compound, space group, method, remark, result
rhombohedral KLi2Sb, "R3m, No. 160", BLYP, doubtful, directionally averaged hole effective mass (harmonic mean) 0.436 m0
hexagonal CsPbSb, "P6_3mc, No. 186", LDA (VWN), -, directionally averaged hole effective mass (harmonic mean) 0.315 m0
orthorhombic BaCa2S3, "Immm, No. 71", HLE16, -, directionally averaged hole effective mass (harmonic mean) 1.105 m0
trigonal Pb3Hf2TiO9, "P3m1, No. 156", GGA-PBEsol, -, directionally averaged hole effective mass (harmonic mean) 0.704 m0; G_H 39.72 GPa; aggregate Young's modulus Y (VRH) 108.9 GPa; elastic modulus C11 243.4 GPa; elastic modulus C12 118.5 GPa
trigonal MgZn5Te6, "P3m1, No. 156", GGA-PBEsol, -, directionally averaged hole effective mass (harmonic mean) 0.240 m0; G_H 20.67 GPa; aggregate Young's modulus Y (VRH) 54.11 GPa; elastic modulus C11 77.60 GPa; elastic modulus C12 35.06 GPa
Ba2MgO3, Immm, GGA-PBEsol, doubtful, directionally averaged hole effective mass (harmonic mean) 1.464 m0
monoclinic ScAl3GeO8, "Cm, No. 8", DFT-LDA, doubtful, directionally averaged hole effective mass (harmonic mean) 5.819 m0
rhombohedral CaGeIn4O8, "R3m, No. 160", AM05, -, directionally averaged hole effective mass (harmonic mean) 2.282 m0
trigonal Cd2HgZn3S6, "P3m1, No. 156", r2SCAN+SOC, -, directionally averaged hole effective mass (harmonic mean) 0.501 m0
tetragonal Sr2GeSiN4, "I-4, No. 82", AK13, -, directionally averaged hole effective mass (harmonic mean) 1.463 m0
rhombohedral ordered Cd0.2Zn0.8S, "R3m, No. 160", DFT-LDA, -, directionally averaged hole effective mass (harmonic mean) 0.456 m0
YSc2Cu3O6, C2/m, HLE17, doubtful, directionally averaged hole effective mass (harmonic mean) 5.382 m0